Calculated properties

TaNiAl2 in I-4m2 by PW91 => density of states N(E) averaged over approximately EF ± 0.2 eV 0.753 states/eV per atom, mean magnitude of the group velocity on the Fermi surface 3.186 10⁵ m/s